Simulation summary

- ScNb2MoC3H (R3m), spin-orbit: if heavy: anisotropic Eliashberg theory in r2SCAN superconducting transition temperature from anisotropic Eliashberg theory in r2SCAN, including any correction for spin-orbit coupling 18.8 K
- La2InH (P4/nmm), spin-orbit: if heavy: anisotropic Eliashberg theory in r2SCAN (remark: relaxed again to a volume 9% larger than its try's) superconducting transition temperature from anisotropic Eliashberg theory in r2SCAN, including any correction for spin-orbit coupling 0.0 K
- Ti4O7 (C2/m), spin-orbit: if heavy: anisotropic Eliashberg theory in r2SCAN superconducting transition temperature from anisotropic Eliashberg theory in r2SCAN, including any correction for spin-orbit coupling 3.6 K
- V2RuSi (Pma2), spin-orbit: if heavy: anisotropic Eliashberg theory in r2SCAN superconducting transition temperature from anisotropic Eliashberg theory in r2SCAN, including any correction for spin-orbit coupling 0.9 K
- AlB2 (I4_1/amd): anisotropic Eliashberg theory in r2SCAN superconducting transition temperature from anisotropic Eliashberg theory in r2SCAN, including any correction for spin-orbit coupling 0.7 K
- Mg2TiB6 (P6/mmm), spin-orbit: if heavy: anisotropic Eliashberg theory in r2SCAN superconducting transition temperature from anisotropic Eliashberg theory in r2SCAN, including any correction for spin-orbit coupling 40.7 K
- Y2InZrN2 (P63/mmc), spin-orbit: if heavy: anisotropic Eliashberg theory in r2SCAN superconducting transition temperature from anisotropic Eliashberg theory in r2SCAN, including any correction for spin-orbit coupling 0.1 K
- Ti4Nb2GaAlH2 (C2), spin-orbit: if heavy: anisotropic Eliashberg theory in r2SCAN superconducting transition temperature from anisotropic Eliashberg theory in r2SCAN, including any correction for spin-orbit coupling 2.4 K
- ZrTiN2 (I41/amd), spin-orbit: if heavy: anisotropic Eliashberg theory in r2SCAN superconducting transition temperature from anisotropic Eliashberg theory in r2SCAN, including any correction for spin-orbit coupling 16.8 K
- MgAgB (P-3m1), spin-orbit: if heavy: anisotropic Eliashberg theory in r2SCAN superconducting transition temperature from anisotropic Eliashberg theory in r2SCAN, including any correction for spin-orbit coupling 32.3 K
- Y3InCN (P63mc), spin-orbit: if heavy: anisotropic Eliashberg theory in r2SCAN superconducting transition temperature from anisotropic Eliashberg theory in r2SCAN, including any correction for spin-orbit coupling 0.8 K
- tetragonal Mo5Si3 (I4/mcm): anisotropic Eliashberg theory in r2SCAN superconducting transition temperature from anisotropic Eliashberg theory in r2SCAN, including any correction for spin-orbit coupling 1.5 K
- Co2Ni2ZnSi5 (P-3m1), spin-orbit: if heavy: anisotropic Eliashberg theory in r2SCAN superconducting transition temperature from anisotropic Eliashberg theory in r2SCAN, including any correction for spin-orbit coupling 0.0 K
- YZr2N3 (I4/mmm): anisotropic Eliashberg theory in r2SCAN superconducting transition temperature from anisotropic Eliashberg theory in r2SCAN, including any correction for spin-orbit coupling 8.4 K
- LiN2 (R-3m), spin-orbit: if heavy: anisotropic Eliashberg theory in r2SCAN superconducting transition temperature from anisotropic Eliashberg theory in r2SCAN, including any correction for spin-orbit coupling 5.9 K